{"compound": "rhombohedral Rb2K2CdSb2", "space_group": "R-3m", "method": "r2SCAN+rVV10 shifted to the HSE06 gap", "linear absorption coefficient (direct transitions, 589 nm) [per μm]": 3.7}
{"compound": "rhombohedral Sr2IrAl", "space_group": "R3m", "method": "r2SCAN+rVV10", "Ir-site Vzz [×10²¹ V/m²]": 8.83, "EFG asymmetry parameter η at the Ir site": 0.00, "abs(CQ) for Ir [MHz]": 174, "highest Ir NQR frequency [MHz]": 87.1}